Simulation summary

When AuTaBr$_6$ in No. 148 is calculated with PET-OMAD-S+D3(BJ) (machine-learned potential), the volume per atom is 25.8 Å^3/atom.